We ran DFT-r2SCAN on Ag<sub>4</sub>Se<sub>2</sub>F (Cmcm, orthorhombic) and found that its mean net atomic charge of Ag from Bader analysis is 0.45 e, its mean net atomic charge of Se from Bader analysis is -0.51 e and its mean net atomic charge of F from Bader analysis is -0.78 e. We ran r2SCAN+rVV10 on C14H26N4O10 (P-1) and found that its mean net atomic charge of C from Bader analysis is 0.57 e, its mean net atomic charge of H from Bader analysis is 0.36 e, its mean net atomic charge of O from Bader analysis is -1.28 e and its mean net atomic charge of N from Bader analysis is -1.17 e. When FrGaS2 (C2/c) is calculated with r2SCAN+rVV10, the mean net atomic charge of Fr from Bader analysis is 0.85 e, the mean net atomic charge of Ga from Bader analysis is 1.29 e and the mean net atomic charge of S from Bader analysis is -1.07 e. When Hf<sub>2</sub>IrGa (P2<sub>1</sub>/m, monoclinic) is calculated with DFT-r2SCAN, the mean net atomic charge of Hf from Bader analysis is 1.66 e, the mean net atomic charge of Ir from Bader analysis is -2.42 e and the mean net atomic charge of Ga from Bader analysis is -0.89 e. We ran r2SCAN+rVV10 on Tl<sub>5</sub>Te<sub>2</sub>Cl (I4/mcm, tetragonal) and found that its mean net atomic charge of Tl from Bader analysis is 0.44 e, its mean net atomic charge of Te from Bader analysis is -0.73 e and its mean net atomic charge of Cl from Bader analysis is -0.75 e. We ran DFT-r2SCAN on ZrCo<sub>4</sub>B<sub>4</sub> (P4<sub>2</sub>/n, tetragonal) and found that its mean net atomic charge of Zr from Bader analysis is 1.88 e, its mean net atomic charge of Co from Bader analysis is -0.06 e and its mean net atomic charge of B from Bader analysis is -0.41 e. We ran r2SCAN+rVV10 on K<sub>2</sub>MoOS<sub>3</sub> (Pnma, orthorhombic) and found that its mean net atomic charge of K from Bader analysis is 0.85 e, its mean net atomic charge of Mo from Bader analysis is 1.92 e, its mean net atomic charge of O from Bader analysis is -0.98 e and its mean net atomic charge of S from Bader analysis is -0.88 e. We ran DFT-r2SCAN on Cu2ZrTeSeS (C2/m) and found that its mean net atomic charge of Cu from Bader analysis is 0.26 e, its mean net atomic charge of Zr from Bader analysis is 1.94 e, its mean net atomic charge of Te from Bader analysis is -0.45 e, its mean net atomic charge of Se from Bader analysis is -0.97 e and its mean net atomic charge of S from Bader analysis is -1.04 e. When La<sub>6</sub>Si<sub>2</sub>Bi (Immm, orthorhombic) is calculated with DFT-r2SCAN, the mean net atomic charge of La from Bader analysis is 0.83 e, the mean net atomic charge of Si from Bader analysis is -1.58 e and the mean net atomic charge of Bi from Bader analysis is -1.80 e. We ran DFT-r2SCAN on Li<sub>2</sub>SnP<sub>2</sub>O<sub>7</sub> (P-1, triclinic) and found that its mean net atomic charge of Li from Bader analysis is 0.91 e, its mean net atomic charge of Sn from Bader analysis is 1.53 e, its mean net atomic charge of P from Bader analysis is 3.86 e and its mean net atomic charge of O from Bader analysis is -1.58 e. We ran DFT-r2SCAN on Ti5FeRu4 (P4/mmm) and found that its mean net atomic charge of Ti from Bader analysis is 1.40 e, its mean net atomic charge of Fe from Bader analysis is -1.17 e and its mean net atomic charge of Ru from Bader analysis is -1.46 e. When Sr<sub>2</sub>La<sub>4</sub>Mg<sub>2</sub>RuO<sub>12</sub> (P4/nmm, tetragonal) is calculated with DFT-r2SCAN, the mean net atomic charge of Sr from Bader analysis is 1.59 e, the mean net atomic charge of La from Bader analysis is 2.10 e, the mean net atomic charge of Mg from Bader analysis is 1.74 e, the mean net atomic charge of Ru from Bader analysis is 1.82 e and the mean net atomic charge of O from Bader analysis is -1.40 e. When NiIrGe<sub>2</sub> (P2<sub>1</sub>/m, monoclinic) is calculated with DFT-r2SCAN, the mean net atomic charge of Ni from Bader analysis is -0.06 e, the mean net atomic charge of Ir from Bader analysis is -0.74 e and the mean net atomic charge of Ge from Bader analysis is 0.40 e. We ran r2SCAN+rVV10 on BaSrZnTe<sub>3</sub> (Pnma, orthorhombic) and found that its mean net atomic charge of Ba from Bader analysis is 1.41 e, its mean net atomic charge of Sr from Bader analysis is 1.49 e, its mean net atomic charge of Zn from Bader analysis is 0.54 e and its mean net atomic charge of Te from Bader analysis is -1.15 e. We ran DFT-r2SCAN on Nb<sub>3</sub>V<sub>2</sub>Rh (Cmmm, orthorhombic) and found that its mean net atomic charge of Nb from Bader analysis is 0.31 e, its mean net atomic charge of V from Bader analysis is 0.25 e and its mean net atomic charge of Rh from Bader analysis is -1.44 e. When ScZrCS (P-6m2) is calculated with DFT-r2SCAN, the mean net atomic charge of Sc from Bader analysis is 1.72 e, the mean net atomic charge of Zr from Bader analysis is 1.88 e, the mean net atomic charge of C from Bader analysis is -2.19 e and the mean net atomic charge of S from Bader analysis is -1.41 e. When Mn2CoAl3 (P4/mmm) is calculated with DFT-r2SCAN, the mean net atomic charge of Mn from Bader analysis is -0.51 e, the mean net atomic charge of Co from Bader analysis is -2.39 e and the mean net atomic charge of Al from Bader analysis is 1.14 e. We ran r2SCAN+rVV10 on BaSe (Pm-3m) and found that its mean net atomic charge of Ba from Bader analysis is 1.41 e and its mean net atomic charge of Se from Bader analysis is -1.41 e. When Sr3LaFe2O8 (Amm2) is calculated with r2SCAN+U, the mean net atomic charge of Sr from Bader analysis is 1.59 e, the mean net atomic charge of La from Bader analysis is 2.11 e, the mean net atomic charge of Fe from Bader analysis is 1.92 e and the mean net atomic charge of O from Bader analysis is -1.34 e. When TiMo3As4 (Pm) is calculated with DFT-r2SCAN, the mean net atomic charge of Ti from Bader analysis is 1.40 e, the mean net atomic charge of Mo from Bader analysis is 0.66 e and the mean net atomic charge of As from Bader analysis is -0.85 e. When Mo<sub>2</sub>Rh<sub>5</sub>Ir (Amm2, orthorhombic) is calculated with DFT-r2SCAN, the mean net atomic charge of Mo from Bader analysis is 1.06 e, the mean net atomic charge of Rh from Bader analysis is -0.31 e and the mean net atomic charge of Ir from Bader analysis is -0.59 e. We ran DFT-r2SCAN on AuAlS<sub>2</sub> (C2/c, monoclinic) and found that its mean net atomic charge of Au from Bader analysis is 0.19 e, its mean net atomic charge of Al from Bader analysis is 2.36 e and its mean net atomic charge of S from Bader analysis is -1.27 e. When V<sub>4</sub>CAs<sub>2</sub> (Pbam, orthorhombic) is calculated with DFT-r2SCAN, the mean net atomic charge of V from Bader analysis is 1.08 e, the mean net atomic charge of C from Bader analysis is -1.89 e and the mean net atomic charge of As from Bader analysis is -1.22 e. We ran r2SCAN+rVV10 on Tl<sub>2</sub>HgSnSe<sub>4</sub> (I-42m, tetragonal) and found that its mean net atomic charge of Tl from Bader analysis is 0.58 e, its mean net atomic charge of Hg from Bader analysis is 0.42 e, its mean net atomic charge of Sn from Bader analysis is 1.27 e and its mean net atomic charge of Se from Bader analysis is -0.71 e.